Computed values

We ran r²SCAN+rVV10 on Al3PSe3 (Pmm2, No. 25) and found that its shear modulus G is 29 GPa and its modulus of elasticity is 74 GPa.